DFT-r2SCAN predicts that the (100) facet of tetragonal BeCdSn2As4 (I-4, no. 82) (11.6 Å film) has a surface energy of 0.8 J/m2. DFT-r2SCAN gives tetragonal Ir2SnB2 (I4/mmm, no. 139) a density of states within about 0.4 eV of the Fermi level of 0.308 states/eV per atom.